Computed values

At the DFT (r2SCAN) level, S on Si's site with added H near the interface of pseudomorphic Si0.75Ge0.25 on Si(001) (3.3 Å into the Si0.75Ge0.25 from interface 1) (remark: one site in one model; the same calculation in HSE06 missed its lab check) shows a Fermi level position above the Si$_{0.75}$Ge$_{0.25}$ VBM where the stable charge state changes between +1 and 0 of 0.53 eV.

At the HISS level, a Si vacancy with added H near the interface of SiO2 on Si0.75Ge0.25(001) strained to Si (3.5 Å into the Si0.75Ge0.25 from interface 1) (remark: one site in one model; one charge is only metastable; the defect moves or rebonds away from this site; the same calculation in HSE06 missed its lab check) shows a Fermi level position above the Si$_{0.75}$Ge$_{0.25}$ VBM where the stable charge state changes between +1 and 0 of -0.30 eV.